Computed values

With PBEsol, with HSE06's band energies, we obtain for tetragonal ZrBaN2 [P4/nmm, no. 129] an acoustic-mode share of the resistance to electron transport, to the nearest 5 percent of 10 %, an electron momentum relaxation time of 16 fs, an electron mobility along the highest-mobility axis (full matrix elements) of 140 cm²/Vs, an absolute value of the Seebeck coefficient S at n = 10¹⁸ cm⁻³ (n-type, same model) of 420 μV/K, a conduction-band density-of-states mass from the HSE06 band structure of 0.94 m0 and an acoustic-phonon contribution to the hole resistivity, to the nearest 5% of 5 %.